Relaxed structures from a DFT study of a C vacancy near the interface of SiO2 on 4H-SiC(11-20)

They can include metastable forms and reference structures, such as a clean host or a free molecule. Learned potentials proposed many of the starting structures, and made any amorphous part.

A periodic cell (C79H4O57Si106, charge +2), relaxed in HSE06:
246
Lattice="10.6618 0 0 0 10.0772 0 0.455 0.5969 26.1351" pbc="T T T"
C 8.109 2.103 0.54
Si 2.816 0.149 0.632
C 2.846 2.069 0.583
C 6.426 9.511 0.642
Si 8.127 0.203 0.736
Si 4.583 5.182 0.726
C 4.567 7.07 0.666
C 10.069 7.212 0.748
Si 6.359 7.611 0.674
Si 1.042 2.627 0.777
Si 6.339 2.718 0.781
C 0.949 4.521 0.781
C 6.346 4.587 0.832
Si 9.937 5.343 0.789
C 1.097 9.505 0.76
Si 1.195 7.66 0.887
Si 9.036 2.716 2.137
Si 5.464 0.134 2.177
Si 0.142 0.16 2.226
Si 3.714 2.655 2.182
C 3.7 4.538 2.244
C 7.29 7.095 2.231
Si 3.735 7.701 2.248
Si 9.064 7.759 2.235
C 3.69 9.604 2.204
C 9.032 9.645 2.242
C 0.135 2.043 2.267
C 5.475 2.021 2.268
C 9.042 4.607 2.272
Si 1.929 5.149 2.282
Si 7.267 5.212 2.313
C 2.002 7.017 2.369
Si 2.816 0.152 3.745
C 2.809 2.043 3.74
C 8.15 2.072 3.724
C 6.375 9.599 3.738
Si 8.143 0.18 3.761
Si 1.029 2.664 3.787
Si 6.369 2.666 3.781
C 1.033 4.544 3.812
C 6.366 4.556 3.818
Si 4.597 5.183 3.773
Si 9.929 5.197 3.799
C 4.632 7.082 3.773
C 9.934 7.098 3.784
Si 1.052 7.704 3.808
Si 6.397 7.716 3.764
C 1.045 9.593 3.766
Si 5.482 0.148 5.281
Si 0.15 0.15 5.297
C 0.145 2.038 5.322
C 5.482 2.04 5.319
Si 3.705 2.664 5.278
Si 9.036 2.675 5.282
C 3.706 4.553 5.311
C 9.037 4.561 5.327
Si 1.934 5.184 5.315
Si 7.263 5.19 5.327
C 1.942 7.079 5.328
C 7.272 7.085 5.314
Si 3.717 7.705 5.29
Si 9.04 7.716 5.305
C 3.708 9.593 5.293
C 9.032 9.606 5.304
C 2.817 2.038 6.828
C 8.146 2.046 6.838
Si 1.04 2.663 6.839
Si 6.372 2.666 6.843
Si 4.602 5.183 6.831
Si 9.933 5.189 6.84
C 4.604 7.076 6.829
C 9.932 7.085 6.847
Si 1.045 7.706 6.828
Si 6.375 7.706 6.833
C 1.041 9.594 6.845
C 6.371 9.594 6.835
Si 2.818 10.222 6.822
Si 8.145 10.231 6.83
C 1.042 4.55 6.85
C 6.375 4.555 6.866
Si 3.712 7.695 8.343
C 0.148 2.038 8.391
C 5.486 2.039 8.395
Si 3.708 2.658 8.352
Si 9.039 2.668 8.367
C 3.715 4.547 8.375
C 9.044 4.554 8.381
Si 1.939 5.18 8.357
Si 7.272 5.186 8.379
C 1.933 7.076 8.351
C 7.267 7.08 8.385
Si 9.031 7.709 8.361
C 3.709 9.583 8.376
C 9.034 9.597 8.381
Si 0.145 10.229 8.367
Si 5.486 10.222 8.365
Si 1.019 7.705 9.841
C 2.815 2.02 9.894
C 8.155 2.045 9.932
Si 1.04 2.655 9.911
Si 6.382 2.665 9.919
C 1.049 4.539 9.897
C 6.399 4.552 9.935
Si 4.623 5.167 9.889
Si 9.939 5.185 9.89
C 4.626 7.061 9.872
C 9.905 7.083 9.911
Si 6.386 7.701 9.909
C 1.03 9.594 9.926
C 6.378 9.591 9.921
Si 2.81 10.21 9.89
Si 8.153 10.23 9.906
C 1.939 7.061 11.297
Si 3.716 2.637 11.399
C 3.736 4.509 11.427
Si 1.971 5.167 11.38
Si 3.704 7.654 11.35
Si 5.478 10.226 11.431
C 5.492 2.039 11.48
C 10.81 2.045 11.498
Si 9.04 2.678 11.457
C 9.076 4.569 11.451
Si 7.289 5.188 11.46
C 7.228 7.087 11.518
Si 9.051 7.721 11.453
C 3.714 9.552 11.453
C 9.031 9.607 11.475
Si 10.818 10.228 11.464
C 2.798 1.972 12.905
Si 10.023 5.232 12.923
Si 1.24 7.71 12.858
Si 2.819 10.203 12.928
C 8.134 2.064 13.037
Si 1.072 2.692 13.003
Si 6.369 2.673 13.029
C 1.15 4.581 12.976
C 6.441 4.566 13.033
Si 4.641 5.091 12.964
C 4.356 6.953 12.968
C 10.055 7.115 12.986
Si 6.251 7.713 13.041
C 6.306 9.606 13.002
Si 8.117 10.239 12.992
C 1.093 9.58 13.056
C 2.925 7.021 13.825
Si 2.261 5.301 14.336
Si 3.613 2.535 14.428
Si 9.063 7.77 14.439
O 3.763 9.598 14.435
Si 9.064 2.785 14.468
C 3.837 4.377 14.546
C 9.143 4.709 14.492
Si 7.326 5.318 14.527
C 9.06 9.6 14.472
Si 5.477 10.227 14.53
Si 10.782 10.255 14.538
C 5.391 1.995 14.553
C 10.812 2.082 14.57
C 7.27 7.188 14.576
Si 3.296 8.032 15.24
H 8.562 9.946 15.386
H 2.941 2.003 15.632
O 1.231 5.511 15.6
O 5.548 2.625 15.848
Si 10.271 5.426 15.814
O 10.104 7.171 15.764
O 6.155 9.527 15.817
O 0.511 2.621 15.886
O 6.441 5.006 15.866
O 8.63 2.481 16.032
Si 5.034 4.205 15.996
O 4.652 7.546 16.003
O 0.653 9.601 15.973
Si 6.283 7.891 16.052
Si 1.081 8.074 16.287
Si 9.913 2.954 16.94
O 9.965 4.596 17.159
O 4.329 4.564 17.381
O 7.019 7.552 17.438
O 1.043 7.416 17.72
O 9.934 2.245 18.345
Si 4.409 4.365 18.991
Si 7.125 8.161 18.967
O 8.503 9.018 19.007
O 3.074 8.186 19.102
O 5.709 8.927 19.105
Si 1.495 7.874 19.225
O 3.876 2.906 19.327
O 5.948 4.5 19.422
O 0.512 9.117 19.498
O 3.764 10.511 19.606
O 3.505 5.453 19.748
O 7.782 2.718 19.819
Si 4.268 9.022 19.828
Si 9.325 2.295 19.856
Si 9.684 9.38 20.084
O 7.261 7.124 20.17
Si 3.265 1.776 20.282
O 1.663 1.945 20.304
O 1.269 6.666 20.254
O 9.493 0.836 20.468
Si 6.832 3.778 20.573
O 10.168 3.297 20.782
Si 2.41 5.715 20.92
O 7.717 4.888 21.313
Si 0.97 2.956 21.363
O 1.779 4.346 21.434
O 4.402 8.592 21.367
O 9.607 8.556 21.439
Si 7.214 6.379 21.611
O 5.883 3.127 21.669
O 3.711 1.816 21.823
O 5.696 6.428 22.15
O 3.092 6.469 22.165
Si 4.412 7.362 22.424
Si 5.018 2.214 22.667
O 0.987 2.266 22.826
O 8.165 6.977 22.759
Si 8.954 8.375 22.894
O 5.862 0.911 23.044
O 7.907 9.536 23.235
O 4.452 7.934 23.919
Si 7.153 0.668 23.984
O 8.06 2.012 23.957
O 4.582 2.987 24
O 10.145 8.301 23.983
O 10.042 3.745 24.078
Si 0.855 3.106 24.201
O 2.226 3.984 24.359
O 7.601 4.547 24.461
Si 8.644 3.285 24.771
Si 3.657 3.668 25.122
Si 3.98 8.354 25.395
Si 10.318 8.981 25.43
O 6.469 10.497 25.45
O 4.317 5.098 25.548
Si 7.784 5.778 25.527
O 7.465 7.398 25.486
O 3.885 9.986 25.498
O 0.985 9.947 25.555
O 9.162 10.108 25.555
O 0.765 2.432 25.669
O 9.392 5.634 25.696
O 2.495 7.739 25.704
H 6.014 2.891 25.752
H 1.929 5.514 26.044

A periodic cell (C79H4O57Si106, charge +1, net moment 1 μB), relaxed in HSE06:
246
Lattice="10.6618 0 0 0 10.0772 0 0.455 0.5969 26.1351" pbc="T T T"
C 8.104 2.098 0.542
Si 2.81 0.136 0.626
C 2.842 2.059 0.579
C 6.419 9.506 0.647
Si 8.12 0.197 0.741
Si 4.578 5.175 0.733
C 4.56 7.062 0.674
Si 6.351 7.606 0.68
Si 1.036 2.618 0.771
Si 6.334 2.713 0.782
C 0.943 4.513 0.782
C 6.342 4.582 0.834
Si 9.93 5.335 0.794
C 10.06 7.204 0.757
C 1.089 9.497 0.756
Si 1.185 7.653 0.894
Si 9.03 2.711 2.14
Si 5.457 0.129 2.18
Si 0.136 0.155 2.225
Si 3.708 2.648 2.182
C 3.693 4.532 2.247
C 7.282 7.091 2.234
Si 9.056 7.754 2.243
C 3.683 9.599 2.201
C 9.026 9.641 2.245
C 0.13 2.038 2.263
C 5.469 2.017 2.267
C 9.036 4.602 2.275
Si 1.921 5.143 2.285
Si 7.26 5.208 2.316
Si 3.728 7.696 2.254
C 1.995 7.012 2.373
Si 2.809 0.149 3.744
C 2.802 2.04 3.737
C 8.143 2.069 3.723
C 6.368 9.597 3.737
Si 8.137 0.177 3.764
Si 1.022 2.661 3.787
Si 6.362 2.664 3.782
C 1.026 4.542 3.813
C 6.359 4.553 3.818
Si 4.589 5.18 3.778
Si 9.922 5.195 3.803
C 4.625 7.08 3.776
C 9.927 7.095 3.788
Si 1.045 7.701 3.814
Si 6.39 7.713 3.768
C 1.038 9.59 3.763
Si 0.144 0.15 5.298
Si 5.475 0.148 5.282
C 0.138 2.038 5.318
C 5.474 2.04 5.315
Si 3.697 2.663 5.28
Si 9.028 2.674 5.284
C 3.699 4.553 5.311
C 9.029 4.56 5.328
Si 1.926 5.184 5.32
Si 7.256 5.189 5.331
C 1.935 7.078 5.331
C 7.265 7.084 5.314
Si 3.71 7.704 5.297
Si 9.033 7.715 5.312
C 3.701 9.592 5.288
C 9.026 9.605 5.303
C 2.809 2.04 6.823
C 8.138 2.047 6.834
Si 1.032 2.666 6.841
Si 6.364 2.668 6.843
C 1.034 4.552 6.85
Si 4.593 5.185 6.837
Si 9.924 5.19 6.847
C 4.596 7.079 6.832
Si 1.038 7.708 6.835
Si 6.368 7.707 6.838
C 1.035 9.596 6.839
C 6.366 9.595 6.83
Si 2.812 10.224 6.82
Si 8.14 10.232 6.834
C 6.366 4.556 6.863
C 9.924 7.087 6.85
C 5.478 2.043 8.387
C 10.802 2.043 8.384
Si 3.699 2.664 8.353
Si 9.03 2.671 8.369
C 3.705 4.553 8.374
C 9.034 4.558 8.38
Si 1.928 5.185 8.365
Si 7.263 5.19 8.382
C 1.924 7.081 8.355
C 7.258 7.084 8.382
Si 3.704 7.699 8.352
Si 9.023 7.711 8.373
C 3.705 9.588 8.364
C 9.029 9.6 8.377
Si 5.482 10.226 8.363
Si 10.802 10.232 8.367
C 2.806 2.03 9.885
C 8.147 2.048 9.925
Si 1.03 2.664 9.911
Si 6.374 2.671 9.916
C 1.037 4.547 9.896
C 6.386 4.558 9.928
Si 4.611 5.176 9.898
Si 9.925 5.191 9.899
C 4.614 7.069 9.881
C 9.894 7.088 9.919
Si 1.008 7.71 9.854
Si 6.378 7.706 9.913
C 1.027 9.601 9.912
C 6.377 9.597 9.908
Si 2.806 10.218 9.882
Si 8.153 10.231 9.912
C 1.919 7.074 11.31
Si 3.706 2.654 11.395
C 3.719 4.525 11.426
Si 1.953 5.182 11.391
Si 3.679 7.667 11.364
C 3.715 9.567 11.426
Si 5.481 10.237 11.42
C 5.48 2.05 11.464
C 10.803 2.055 11.485
Si 9.031 2.683 11.456
C 9.06 4.576 11.45
Si 7.271 5.197 11.461
C 7.216 7.095 11.509
Si 9.051 7.719 11.484
C 9.04 9.607 11.469
Si 10.823 10.235 11.46
C 2.79 1.99 12.893
Si 10.004 5.231 12.947
Si 1.225 7.719 12.892
Si 2.827 10.222 12.9
C 8.119 2.055 13.016
Si 1.062 2.713 12.997
Si 6.362 2.691 13.012
C 1.138 4.598 12.975
C 6.403 4.581 13.02
Si 4.598 5.114 12.983
C 4.311 6.981 12.99
C 10.048 7.116 13.019
Si 6.229 7.724 13.033
C 1.102 9.592 13.026
C 6.328 9.617 12.972
Si 8.137 10.227 12.997
C 2.851 7.074 13.887
O 3.851 9.642 14.325
Si 3.601 2.551 14.422
Si 9.042 2.778 14.446
Si 2.189 5.339 14.396
C 5.386 2.024 14.53
C 10.791 2.089 14.529
C 9.093 4.665 14.474
Si 7.311 5.326 14.508
C 7.236 7.197 14.519
Si 9.042 7.731 14.511
C 9.08 9.581 14.484
Si 5.517 10.26 14.49
Si 10.798 10.261 14.512
C 3.792 4.401 14.561
Si 3.416 8.137 15.237
H 8.597 9.966 15.391
H 2.942 1.986 15.618
O 1.103 5.508 15.59
O 5.546 2.649 15.827
Si 10.147 5.451 15.845
O 6.17 9.547 15.785
O 0.494 2.585 15.863
O 6.432 5.023 15.855
O 9.658 7.007 15.866
O 4.745 7.502 15.929
O 0.785 9.765 15.912
O 8.616 2.424 16.006
Si 5.026 4.227 15.977
Si 6.337 7.903 16.012
Si 1.93 8.998 16.764
Si 9.896 2.913 16.91
O 9.905 4.533 17.163
O 4.341 4.551 17.384
O 7.024 7.591 17.432
O 1.338 7.694 17.569
O 9.926 2.182 18.316
Si 4.465 4.297 18.974
Si 7.146 8.164 18.962
O 8.54 8.992 19.041
O 5.752 8.97 19.142
Si 1.563 7.819 19.177
O 3.969 2.816 19.287
O 3.165 8.052 19.329
O 6.008 4.439 19.392
O 0.564 9.025 19.573
O 3.718 10.443 19.659
Si 9.366 2.246 19.838
O 3.566 5.339 19.787
O 7.814 2.644 19.865
Si 4.333 9.004 19.913
O 1.255 6.506 20.057
Si 9.731 9.333 20.105
O 7.23 7.107 20.164
Si 3.289 1.757 20.272
O 1.697 1.985 20.282
O 9.585 0.801 20.475
Si 6.874 3.741 20.568
O 10.19 3.283 20.75
Si 2.413 5.691 20.861
O 7.736 4.874 21.302
Si 0.987 2.967 21.353
O 1.781 4.361 21.483
O 9.601 8.524 21.469
O 4.564 8.64 21.46
Si 7.188 6.352 21.596
O 5.909 3.124 21.677
O 3.721 1.834 21.819
O 5.664 6.352 22.144
O 3.049 6.564 22.062
Si 4.42 7.345 22.42
Si 5.027 2.223 22.665
O 0.987 2.263 22.815
O 8.11 6.969 22.764
Si 8.925 8.351 22.906
O 5.855 0.916 23.057
O 7.895 9.527 23.25
O 4.436 7.855 23.941
Si 7.146 0.664 23.991
O 8.061 2.003 23.964
O 4.584 2.996 23.998
O 10.109 8.266 24.004
O 10.04 3.739 24.079
Si 0.854 3.099 24.191
O 2.223 3.98 24.361
O 7.598 4.539 24.464
Si 8.643 3.279 24.774
Si 3.654 3.663 25.122
Si 3.97 8.327 25.4
Si 10.304 8.966 25.437
Si 7.778 5.772 25.529
O 7.457 7.393 25.491
O 3.875 9.962 25.492
O 6.46 10.498 25.457
O 4.309 5.093 25.555
O 0.974 9.931 25.551
O 9.154 10.1 25.561
O 0.764 2.422 25.659
O 9.386 5.629 25.698
O 2.481 7.722 25.714
H 6.011 2.888 25.752
H 1.92 5.51 26.045

A periodic cell (C79H4O57Si106), relaxed in HSE06:
246
Lattice="10.6618 0 0 0 10.0772 0 0.455 0.5969 26.1351" pbc="T T T"
C 8.102 2.105 0.548
Si 2.798 0.135 0.622
C 2.837 2.066 0.583
C 6.407 9.51 0.615
Si 8.108 0.201 0.728
C 4.542 7.07 0.68
Si 6.333 7.612 0.679
Si 1.029 2.622 0.762
Si 6.329 2.714 0.792
C 0.927 4.519 0.795
C 6.329 4.584 0.847
Si 4.569 5.188 0.76
Si 9.915 5.342 0.808
C 10.039 7.212 0.751
C 1.072 9.503 0.757
Si 1.165 7.659 0.901
Si 9.014 2.716 2.148
Si 5.438 0.135 2.169
Si 0.116 0.159 2.229
Si 3.691 2.653 2.193
C 7.258 7.097 2.242
Si 9.034 7.761 2.245
C 3.662 9.605 2.206
C 9.002 9.647 2.246
C 0.115 2.043 2.258
C 5.454 2.023 2.277
C 3.674 4.539 2.268
C 9.017 4.608 2.29
Si 1.901 5.149 2.303
Si 7.241 5.212 2.331
Si 3.706 7.703 2.262
C 1.97 7.02 2.388
C 2.779 2.046 3.748
C 8.121 2.075 3.733
C 6.34 9.603 3.739
Si 2.785 0.154 3.755
Si 8.111 0.182 3.771
Si 0.998 2.665 3.794
Si 6.337 2.668 3.797
C 1.001 4.548 3.831
C 6.334 4.559 3.834
Si 4.562 5.186 3.802
Si 9.896 5.2 3.822
C 4.595 7.087 3.793
C 9.899 7.102 3.799
Si 1.019 7.706 3.833
Si 6.363 7.719 3.78
C 1.011 9.596 3.774
Si 0.112 0.153 5.313
Si 5.444 0.153 5.296
C 0.108 2.044 5.326
C 5.444 2.045 5.328
Si 3.665 2.668 5.3
Si 8.997 2.678 5.301
C 3.667 4.559 5.335
C 8.998 4.566 5.345
Si 1.894 5.188 5.347
C 7.232 7.091 5.331
Si 3.679 7.71 5.322
Si 9.003 7.72 5.329
C 3.668 9.599 5.306
C 8.992 9.611 5.317
Si 7.222 5.194 5.353
C 1.902 7.084 5.361
C 2.77 2.047 6.841
C 8.1 2.052 6.848
C 6.325 9.601 6.85
Si 2.774 10.229 6.847
Si 8.101 0.158 6.854
Si 0.992 2.67 6.859
Si 6.323 2.671 6.866
C 0.997 4.559 6.877
C 6.327 4.561 6.884
Si 4.554 5.191 6.869
Si 9.884 5.195 6.871
C 4.56 7.086 6.862
C 9.888 7.092 6.87
Si 1.003 7.712 6.875
Si 6.333 7.713 6.861
C 0.995 9.6 6.859
C 5.429 2.048 8.405
C 10.756 2.048 8.396
Si 3.652 2.669 8.382
Si 8.981 2.672 8.393
C 3.659 4.559 8.406
C 8.988 4.562 8.399
Si 1.885 5.189 8.404
Si 7.214 5.193 8.413
C 1.89 7.085 8.408
C 7.218 7.089 8.405
Si 3.667 7.709 8.393
Si 8.991 7.716 8.399
C 3.654 9.598 8.395
C 8.982 9.604 8.402
Si 5.431 10.23 8.394
Si 10.76 10.233 8.393
C 2.754 2.044 9.911
C 8.08 2.048 9.937
Si 0.977 2.667 9.932
Si 6.307 2.671 9.949
C 0.99 4.558 9.938
Si 4.55 5.187 9.942
Si 9.874 5.192 9.924
C 4.558 7.081 9.928
C 9.88 7.09 9.938
Si 0.993 7.715 9.924
Si 6.331 7.713 9.94
C 0.978 9.602 9.936
C 6.31 9.601 9.944
Si 2.76 10.227 9.936
Si 8.083 10.232 9.941
C 6.322 4.561 9.952
Si 3.639 2.657 11.446
C 8.976 4.56 11.449
C 10.724 2.046 11.474
C 5.414 2.052 11.491
Si 8.952 2.668 11.478
C 3.663 4.55 11.482
Si 1.9 5.189 11.458
Si 7.197 5.19 11.492
C 1.897 7.086 11.453
C 7.226 7.091 11.487
Si 3.675 7.708 11.451
Si 8.998 7.727 11.471
C 3.643 9.591 11.482
C 8.953 9.612 11.495
Si 5.414 10.235 11.49
Si 10.736 10.224 11.472
C 2.693 2.002 12.911
Si 9.89 5.213 12.935
Si 1.008 7.722 12.943
C 8.042 2.051 13.047
Si 0.978 2.697 12.974
C 1.018 4.591 12.992
Si 4.53 5.165 13.046
C 4.567 7.055 12.975
C 9.925 7.099 13.01
Si 6.331 7.743 13.01
C 0.965 9.573 13.011
Si 2.722 10.188 13.033
Si 6.271 2.665 13.063
C 6.324 4.564 13.065
C 6.249 9.628 13.055
Si 8.054 10.226 13.066
O 2.088 6.999 14.26
C 10.712 2.101 14.483
Si 3.481 2.589 14.452
Si 8.979 2.78 14.459
C 9.034 4.655 14.478
Si 7.263 5.316 14.536
Si 3.734 7.701 14.474
C 9.041 9.577 14.548
Si 10.756 10.278 14.533
C 5.262 2.021 14.566
C 3.62 4.505 14.617
Si 1.805 5.231 14.595
C 7.241 7.178 14.554
Si 9.018 7.726 14.556
C 3.49 9.488 14.613
Si 5.269 10.185 14.645
H 8.532 9.935 15.452
H 2.831 2.089 15.67
Si 10.258 5.41 15.742
O 0.487 2.67 15.765
O 5.46 2.701 15.826
O 9.821 6.988 15.813
O 4.662 7.249 15.757
O 0.924 9.904 15.844
O 6.364 5.031 15.87
O 6.1 9.447 15.85
O 8.617 2.47 16.044
Si 4.935 4.265 16.001
Si 6.216 7.815 16.016
Si 2.447 9.586 16.39
Si 9.941 2.954 16.884
O 10.057 4.574 17.124
O 2.097 8.082 17.115
O 3.175 0.477 17.324
O 4.328 4.565 17.445
O 6.854 7.524 17.472
O 9.986 2.224 18.278
Si 1.97 7.936 18.736
Si 7.175 8.188 18.939
O 8.684 8.796 18.932
Si 4.626 4.182 18.983
O 4.256 2.651 19.238
O 0.722 8.879 19.246
O 5.967 9.243 19.2
O 6.185 4.359 19.328
O 3.51 8.071 19.254
O 1.614 6.508 19.477
Si 9.451 2.151 19.801
O 7.894 2.52 19.937
O 3.768 5.117 19.943
Si 9.941 9.189 19.911
Si 4.539 9.082 19.958
O 3.67 10.387 20.104
O 1.83 2.247 20.201
O 7.13 7.135 20.151
O 9.779 0.668 20.272
Si 3.381 1.834 20.295
Si 7.015 3.716 20.563
Si 2.49 5.783 20.648
O 10.191 3.215 20.743
O 7.845 4.92 21.236
Si 1.035 3.141 21.283
O 1.593 4.648 21.365
O 9.797 8.492 21.364
O 4.868 8.576 21.458
Si 7.196 6.358 21.566
O 6.071 3.194 21.743
O 3.754 2.153 21.84
O 3.068 6.703 21.861
O 5.704 6.256 22.215
Si 4.481 7.318 22.374
Si 5.1 2.334 22.677
O 1.072 2.42 22.744
O 8.142 7.056 22.674
Si 9.016 8.406 22.771
O 5.864 0.964 23.032
O 7.999 9.615 23.116
Si 7.176 0.668 23.929
O 4.38 7.812 23.916
O 8.075 2.02 23.975
O 10.128 8.306 23.955
O 4.667 3.046 24.056
O 10.048 3.764 24.081
Si 0.885 3.163 24.159
O 2.257 4.035 24.367
O 7.598 4.551 24.469
Si 8.652 3.296 24.776
Si 3.674 3.688 25.134
Si 3.951 8.311 25.379
Si 10.295 8.969 25.409
O 6.479 10.447 25.395
Si 7.763 5.777 25.539
O 7.439 7.395 25.493
O 3.864 9.951 25.493
O 0.792 2.446 25.617
O 4.299 5.121 25.587
O 0.962 9.938 25.552
O 9.146 10.1 25.553
O 9.37 5.632 25.715
O 2.462 7.721 25.726
H 6.017 2.862 25.768
H 1.907 5.522 26.063

A periodic cell (C79H4O57Si106, charge -1, net moment 1 μB), relaxed in HSE06:
246
Lattice="10.6618 0 0 0 10.0772 0 0.455 0.5969 26.1351" pbc="T T T"
C 8.099 2.112 0.548
Si 2.794 0.141 0.624
C 2.826 2.071 0.59
C 6.404 9.516 0.612
Si 8.105 0.207 0.73
C 4.537 7.074 0.674
Si 6.328 7.618 0.678
Si 1.019 2.627 0.762
Si 6.325 2.721 0.793
C 0.922 4.525 0.795
C 6.326 4.591 0.846
Si 4.564 5.192 0.758
Si 9.911 5.349 0.811
C 10.036 7.219 0.753
C 1.069 9.51 0.759
Si 1.162 7.665 0.902
Si 5.434 0.142 2.169
Si 0.112 0.165 2.232
Si 3.685 2.66 2.197
Si 9.009 2.723 2.153
C 7.254 7.104 2.239
Si 9.031 7.767 2.248
C 3.659 9.611 2.205
C 8.998 9.654 2.245
C 0.109 2.049 2.258
C 5.449 2.03 2.276
C 3.67 4.545 2.265
C 9.014 4.615 2.29
Si 1.897 5.155 2.304
Si 7.237 5.22 2.333
Si 3.703 7.708 2.262
C 1.967 7.026 2.386
C 2.776 2.053 3.748
C 8.117 2.083 3.732
C 6.337 9.61 3.736
Si 2.782 0.161 3.759
Si 8.108 0.189 3.774
Si 0.995 2.672 3.798
Si 6.333 2.675 3.799
C 0.999 4.555 3.83
C 6.331 4.566 3.832
Si 4.559 5.193 3.803
Si 9.893 5.208 3.825
C 4.592 7.094 3.79
C 9.896 7.11 3.797
Si 1.017 7.714 3.835
Si 6.36 7.726 3.782
C 1.008 9.604 3.772
Si 0.11 0.162 5.317
Si 5.441 0.16 5.299
C 0.106 2.052 5.327
C 5.441 2.053 5.327
Si 3.663 2.675 5.305
Si 8.995 2.687 5.306
C 3.666 4.567 5.332
C 8.997 4.575 5.345
C 7.229 7.098 5.326
Si 3.676 7.717 5.325
Si 9 7.728 5.332
C 3.665 9.606 5.304
C 8.989 9.62 5.314
Si 1.892 5.196 5.351
Si 7.221 5.202 5.355
C 1.899 7.092 5.357
C 2.769 2.054 6.842
C 8.1 2.061 6.846
C 6.322 9.609 6.846
Si 2.771 0.159 6.853
Si 8.098 0.167 6.858
Si 0.992 2.679 6.868
Si 6.322 2.678 6.871
C 0.999 4.568 6.877
C 6.329 4.569 6.88
Si 4.555 5.198 6.872
Si 9.886 5.204 6.877
C 4.557 7.093 6.86
C 9.885 7.101 6.866
Si 1 7.722 6.877
Si 6.33 7.72 6.863
C 0.991 9.61 6.856
C 5.43 2.054 8.402
C 10.758 2.061 8.402
Si 3.652 2.675 8.391
Si 8.984 2.684 8.399
C 3.664 4.565 8.4
C 8.995 4.572 8.402
Si 1.889 5.202 8.411
Si 7.219 5.2 8.415
C 1.884 7.098 8.4
C 7.215 7.096 8.398
Si 3.661 7.715 8.401
Si 8.988 7.724 8.403
C 3.65 9.604 8.395
C 8.978 9.614 8.397
Si 5.426 10.236 8.399
Si 10.757 10.245 8.398
C 2.755 2.046 9.912
C 8.087 2.06 9.934
Si 0.983 2.685 9.95
C 1.004 4.573 9.939
C 6.336 4.563 9.946
Si 4.559 5.19 9.943
Si 9.889 5.205 9.935
C 4.548 7.084 9.927
C 9.876 7.102 9.935
Si 0.988 7.731 9.932
Si 6.318 7.714 9.939
C 0.969 9.62 9.934
C 6.304 9.605 9.937
Si 2.754 10.229 9.948
Si 8.077 10.242 9.943
Si 6.312 2.675 9.954
C 1.888 7.102 11.438
C 5.415 2.044 11.485
C 10.74 2.092 11.498
Si 3.639 2.651 11.456
Si 8.968 2.688 11.48
C 3.678 4.541 11.467
C 9.015 4.575 11.465
Si 1.917 5.213 11.467
Si 7.231 5.192 11.486
C 7.209 7.091 11.469
Si 3.664 7.7 11.476
Si 8.976 7.738 11.469
C 3.635 9.585 11.488
C 8.945 9.626 11.483
Si 5.402 10.227 11.493
Si 10.728 10.264 11.474
C 2.703 1.987 12.924
Si 0.956 7.756 12.947
C 8.051 2.047 13.024
Si 1.011 2.75 13.037
C 6.372 4.539 13.036
C 1.103 4.669 13.045
Si 4.597 5.135 13.014
Si 9.947 5.248 12.969
C 4.561 7.02 12.974
C 9.864 7.121 12.996
Si 6.302 7.726 13.001
C 0.928 9.625 12.984
C 6.24 9.609 13.044
Si 6.28 2.636 13.062
Si 2.704 10.154 13.055
Si 8.045 10.224 13.059
Si 8.97 2.78 14.441
C 10.703 2.116 14.525
Si 3.517 2.571 14.451
C 9.056 4.658 14.484
Si 7.289 5.303 14.509
Si 2.151 5.476 14.544
C 7.22 7.162 14.529
C 9.024 9.584 14.544
Si 10.743 10.288 14.526
C 5.28 1.95 14.568
C 3.762 4.441 14.578
Si 3.656 7.489 14.557
Si 8.978 7.733 14.55
C 3.459 9.371 14.621
Si 5.244 10.112 14.641
H 8.508 9.95 15.44
H 2.825 2.106 15.663
O 1.045 5.407 15.734
O 5.488 2.62 15.835
O 4.726 7.183 15.813
O 6.106 9.416 15.849
O 0.913 9.878 15.827
O 0.382 2.613 15.862
O 6.461 4.946 15.866
Si 10.084 5.426 15.88
O 9.651 6.997 15.875
O 8.509 2.417 15.987
Si 5.019 4.206 15.974
Si 6.238 7.787 16.014
Si 2.446 9.555 16.35
Si 9.78 2.91 16.896
O 2.086 8.061 17.103
O 9.753 4.522 17.193
O 3.163 0.434 17.312
O 4.408 4.519 17.421
O 6.912 7.516 17.47
O 9.805 2.147 18.28
Si 1.974 7.924 18.713
Si 7.202 8.18 18.931
Si 4.658 4.166 18.964
O 8.699 8.817 18.96
O 3.515 8.047 19.245
O 5.98 9.221 19.194
O 4.269 2.645 19.258
O 0.741 8.874 19.259
O 6.213 4.326 19.352
O 1.615 6.5 19.468
Si 9.414 2.12 19.838
O 3.795 5.125 19.903
Si 4.545 9.064 19.933
Si 9.966 9.188 19.927
O 7.862 2.453 20.095
O 3.68 10.37 20.079
O 1.831 2.22 20.192
O 7.159 7.128 20.154
O 9.82 0.661 20.334
Si 3.383 1.812 20.287
Si 7 3.705 20.622
Si 2.513 5.775 20.615
O 10.201 3.227 20.695
Si 1.038 3.137 21.253
O 1.626 4.63 21.335
O 7.846 4.911 21.273
O 9.818 8.471 21.375
O 4.867 8.574 21.446
Si 7.207 6.36 21.572
O 3.741 2.104 21.845
O 6.014 3.251 21.797
O 3.081 6.685 21.847
O 5.714 6.267 22.222
Si 4.481 7.319 22.363
Si 5.075 2.319 22.689
O 1.055 2.437 22.73
O 8.147 7.057 22.687
Si 9.026 8.404 22.773
O 5.878 0.965 23.021
O 8.014 9.619 23.115
Si 7.186 0.671 23.924
O 4.367 7.82 23.907
O 8.08 2.026 23.974
O 10.133 8.307 23.964
O 4.632 2.999 24.079
Si 0.878 3.174 24.148
O 10.042 3.777 24.081
O 2.249 4.046 24.364
O 7.593 4.555 24.472
Si 8.65 3.303 24.779
Si 3.658 3.686 25.142
Si 3.946 8.317 25.373
Si 10.293 8.975 25.414
O 6.48 10.451 25.389
Si 7.759 5.784 25.539
O 7.434 7.401 25.491
O 3.859 9.957 25.492
O 0.788 2.455 25.609
O 4.301 5.116 25.582
O 0.958 9.946 25.554
O 9.144 10.106 25.553
O 9.366 5.641 25.715
O 2.456 7.729 25.723
H 6.015 2.873 25.766
H 1.901 5.528 26.062
